Calculated properties

With ωB97M-V//ωB97X-D3(BJ), we obtain for the gas-phase dissociation GaCl2(iPr-amd)⁺ → GaCl(iPr-amd) + Cl⁺ (iPr-amd: N,N'-diisopropylacetamidinato) (remark: not checked against measurements) a ΔE<sub>diss</sub>(0 K) of 9.56 eV.

Calculations on a Ga dangling bond (backed by three N) with added OH near the interface of Si3N4 on the polar faces of Al0.25Ga0.75N (0.6 Å into the Al0.25Ga0.75N from interface 1, the metal face, (0001), of Al0.25Ga0.75N against Si3N4) with DFT (r2SCAN) (remark: one site in one model; the passivant also bonds to other atoms; its depth differs with its charge; this method missed its lab check) yield an O-H bond length, charge state 0 of 0.985 Å, a harmonic O-H stretching-mode wavenumber (q = 0) of 3328 1/cm, an anharmonic O–H stretching frequency, charge state 0 of 3029 1/cm, a harmonic O-D bond-stretching wavenumber, charge state q = 0 of 2423 1/cm and an anharmonic O-D LVM wavenumber, q = 0 of 2266 1/cm.

With r²SCAN with a full core hole, we obtain for an O atom (neighbours Ga at 1.84 Å (which has 4 O), Ga at 1.86 Å (4 O), Zn at 2.01 Å (4 O); 2.18 Å from the defect) at an O vacancy (charge +2; the missing O was bonded to 2 Ga and 1 Zn; nearest metals Ga at 2.0 Å, Ga at 2.3 Å, Ga at 2.6 Å, Zn at 2.7 Å and In at 3.4 Å) in amorphous In-Ga-Zn-O (In:Ga:Zn = 1:4:1) (remark: such values missed their lab check; a learned potential made the glass; includes a lasting rearrangement of the glass) an O K-edge XANES onset shift (same atom, with defect minus without) of -0.30 eV and an O K-edge absorption centroid shift relative to the same atom without the defect of -0.26 eV.

Calculations on Ga<sub>Al</sub>–Ga<sub>Al</sub> in α-Al<sub>2</sub>O<sub>3</sub> (space group R-3c) (charge +1, spin 1/2, about C1 symmetry, nucleus: Al with 6 O at 1.84 to 1.96 Å, 1.91 Å from the atom with the most spin) with DD-PBE0 on HSE06 geometries (remark: the isotropic part lacks core polarization) yield a ²⁷Al isotropic hyperfine coupling constant of -15.9 MHz and an axial part b of the aluminum-27 hyperfine interaction (A∥ = A<sub>iso</sub> + 2b) of 0.98 MHz.